With PBEsol+D3(BJ), we obtain for Hg2GeSe4 [#121] a hole mass (harmonic mean over directions) of 0.197 m_e.